DFT results

Crystal	Space group	Functional	Remark	Result
Mg3B7O13F	R3c	r2SCAN meta-GGA	-	per-atom electron population of the occupied B(2p) states 1.1; barycentre of the filled part of the B 2p band referenced to the valence band edge E_v -5.50 eV; per-atom electron population of the occupied O(2p) states 5.0; barycentre of the filled part of the O 2p band referenced to the valence band edge E_v -3.27 eV; per-atom electron population of the occupied F(2p) states 5.8; barycentre of the filled part of the F 2p band referenced to the valence band edge E_v -3.98 eV
monoclinic Sc₆Ge₂SiS₃	C2/m	r2SCAN meta-GGA	-	spectral reflectance R(λ) at 450 nm 38 %; spectral reflectance R(λ) at 550 nm 44 %; spectral reflectance R(λ) at 633 nm 44 %; spectral reflectance R(λ) at 650 nm 44 %
orthorhombic KNa₂Sn₂Br₇	Imm2	HSE06 hybrid DFT	-	computed direct band gap 1.52 eV; computed band gap with SOC 1.32 eV; computed minimum direct band gap with spin-orbit coupling 1.32 eV
rhombohedral CuAu₆Zn₈	R3̄	r2SCAN meta-GGA	-	volume-normalized absorption cross section of a small nanosphere in water (400–700 nm) 21 μm²/μm³; volume-normalized absorption cross section of a small nanosphere in water (700–1350 nm) 3.0 μm²/μm³
orthorhombic Fe₅Ni₃	Cmmm	r2SCAN meta-GGA	metallic, and in good metals electrons carry most of the heat	B/G ratio 2.35; longitudinal speed of sound 5.85 km s⁻¹; sound velocity v_T (shear mode) 3.05 km s⁻¹; Debye velocity 3.41 km s⁻¹; Debye temperature (Θ_D) 451 K; κ_min 1.3 W/m-K
orthorhombic K₃CuGe₄	Pmmn	r2SCAN meta-GGA	-	electron effective mass 0.49 m0
tetragonal SrIn₃Al	I4mm	r2SCAN meta-GGA	-	mean atomic volume 27 Å³ per atom
YSc2Rh	Immm	r2SCAN meta-GGA	-	first-neighbor distance r(Sc–Rh) 2.69 Å; first-neighbor distance r(Y–Rh) 3.06 Å
orthorhombic TlPbGaS₃	Cmcm	r2SCAN+rVV10	-	energy offset between the first and second valence bands 0.21 eV
monoclinic Sr₆Co₂RuO₁₂	C2/m	r2SCAN+U	-	per-atom electron population of the occupied Co(3d) states 7.0; centre of gravity of the occupied Co 3d states with respect to the Fermi energy -3.48 eV; per-atom electron population of the occupied Ru(4d) states 5.5; centre of gravity of the occupied Ru 4d states with respect to the Fermi energy -4.29 eV; per-atom electron population of the occupied O(2p) states 5.1; centre of gravity of the occupied O 2p states with respect to the Fermi energy -2.31 eV
monoclinic Pt₃Bi₂S₂	C2/m	r2SCAN meta-GGA	-	colour parameter L* 75; a* coordinate in CIELAB color space 0.00; CIELAB b* (+ yellow, − blue) 5; chroma in the CIE L*a*b* colour space 5
triclinic C₁₄H₃₂N₂O₈P₂	P1̄	r2SCAN+rVV10 shifted to the HSE06 gap	-	lowest photon energy with direct absorption coefficient α_dir ≥ 1 μm⁻¹ 5.76 eV; computed optical absorption onset relative to E_g 0.09 eV; lowest photon energy with direct absorption coefficient α_dir ≥ 10 μm⁻¹ 5.84 eV; α_direct at λ = 589 nm 0.00 per μm; ideal solar cell efficiency for a 0.5 μm thick absorber with direct absorption only 0.0 %
tetragonal Zr₅Ag	P4/mmm	r2SCAN meta-GGA	-	spectral reflectance R(λ) at 450 nm 54 %; spectral reflectance R(λ) at 550 nm 59 %; spectral reflectance R(λ) at 633 nm 63 %; spectral reflectance R(λ) at 650 nm 64 %
Ta5CrMn4	P4/mmm	r2SCAN meta-GGA	-	mean atoms-in-molecules (AIM) basin volume for Ta 14.8 Å^3; mean atoms-in-molecules (AIM) basin volume for Cr 13.1 Å^3; mean atoms-in-molecules (AIM) basin volume for Mn 13.8 Å^3
monoclinic TiV₆Fe₂	C2/m	r2SCAN meta-GGA	-	electronic density of states at the Fermi level N(E_F) 0.78 per eV per atom
tetragonal Mg₂Ga₂Al	P4/mbm	r2SCAN meta-GGA	-	electronic density of states at the Fermi level N(E_F) 0.34 per eV per atom